When HgK2SeTe [P21/m, monoclinic] is calculated with r2SCAN, the volume per atom is 38 Å3/atom.
When Co3Ru3MoW [P-6m2, hexagonal] is calculated with r2SCAN, the density of states N(E) averaged over approximately E_F ± 0.4 eV is 0.822 states/eV per atom.
We ran SevenNet-0 (machine-learned potential) on the (010) Al5CuPtSr surface [Imm2, orthorhombic] (7.3 Å thick) and found that its specific surface energy is 0.9 J m-2.
We ran HSE06 on a neutral Sb interstitial in Al3AsSb2 [P63mc] (48-atom cell, from the pure elements) (remark: doubtful: it includes the strain energy of another functional's geometry) and found that its energy of formation is 3.6 eV.
We ran PBEsol on the (100) face of AgGaTe2 (silver gallium ditelluride) [P21/c, monoclinic] (7.6 Å thick) and found that its electron affinity (EA) is 3.7 eV.
We ran r2SCAN on the (311) Sn2Rh surface [Fm-3m, cubic] (11.4 Å thick) and found that its mean nearest-neighbour distance is 2.675 Å, its z_max − z_min of the slab's atomic positions is 10.33 Å and its minimum nearest-neighbour distance is 2.608 Å.
When the (110) Mo2Ti surface [I4/mmm, tetragonal] (4.4 Å thick) is calculated with MACE-MPA-0 (machine-learned potential), the specific surface energy is 2.3 J m-2.
We ran r2SCAN+D4+SOC on AlGa3La3 [P-1, triclinic] and found that its density of states N(E) averaged over approximately E_F ± 0.4 eV is 0.640 states/eV per atom.
When a slab cut parallel to the (11-20) plane of ZnKP (approximately 8 Å thick) is calculated with r2SCAN, the VBM depth below vacuum is 4.0 eV.
We ran r2SCAN on the (010) Ti6O surface [Cmmm, orthorhombic] (8.1 Å thick) and found that its specific surface energy is 2.7 J m-2.
When the (100) ZnRh2Mg2 surface [P4/mbm, tetragonal] (12.9 Å thick) is calculated with HSE12s, the E_vac − E_F is 3.8 eV.
We ran HSE06 on the (110) BiInAg surface [F-43m, cubic] (12.0 Å thick) (remark: doubtful: it includes the strain energy of another functional's geometry) and found that its specific surface energy is 0.4 J m-2.
We ran PBEsol on the (001) scheelite-type calcium molybdenum oxide surface [I41/a, tetragonal] (5.7 Å thick) and found that its VBM depth below vacuum is 7.3 eV.
When the (10-10) face of SrNiO3 (strontium nickelate) [P63mc, hexagonal] (4.6 Å thick) is calculated with HSE06, the calculated min. direct gap is 3.345 eV.
When BaAg2Zn2 [I4/mmm] is calculated with HSE06, the density of states N(E) averaged over approximately E_F ± 0.4 eV is 0.417 states/eV per atom.
When Ga4NiSc [P21/m, monoclinic] is calculated with HSE06, the density of states N(E) averaged over approximately E_F ± 0.4 eV is 0.226 states/eV per atom.
When the (100) Ni2Pt4Fe3 surface [C2/m, monoclinic] (11.8 Å thick) is calculated with r2SCAN+rVV10, the E_vac − E_F is 4.6 eV.
We ran r2SCAN on a neutral Ti monovacancy in WTi2 [P-3m1, trigonal] (27-atom host supercell) (remark: doubtful: the result may have an error that comes from the set-up or the analysis) and found that its mean radial displacement of the defect's first coordination shell (positive outward) is -0.022 Å.
We ran r2SCAN on NiCu3PdSc [R3m, rhombohedral] and found that its volume per atom is 13 Å3/atom.
When the (110) B2 CoSc surface (8.7 Å thick) is calculated with PBEsol+DMFT, the largest lasting magnetic moment of any d shell in the paramagnetic regime is 0.627 μB, the largest unscreened (instantaneous) d-shell local moment is 1.565 μB and the quasiparticle mass enhancement 1/Z is 1.665.
When Ge substituting for P in AgZrPO5 [C2/c] (1 in 4) is calculated with HSE06, the substitution energy is 4.4 eV.
We ran r2SCAN+SOC on a Si substitutional on Ge (3-fold site) in Rh2Pt2Ca3Ge4 [C2/m, monoclinic] (1-in-12 replacement) and found that its density of states N(E) averaged over approximately E_F ± 0.4 eV is 0.373 states/eV per atom.
When Mn substituting for Ir in LaIrNi2 [R3m] (1 in 8) is calculated with PBEsol, the density of states N(E) averaged over approximately E_F ± 0.4 eV is 0.863 states/eV per atom, the spin polarization near the Fermi level is -1.00 %, the total spin moment m_s of the cell is 2.375 μB and the largest on-site spin moment is 2.504 μB.
We ran LDA on a neutral Ga monovacancy (site 2 of 2) in Ga3In2N5 [Imm2, orthorhombic] (30-atom cell, μ_i = μ_i(pure element)) (remark: doubtful: it includes the strain energy of another functional's geometry) and found that its energy of formation is 8.2 eV.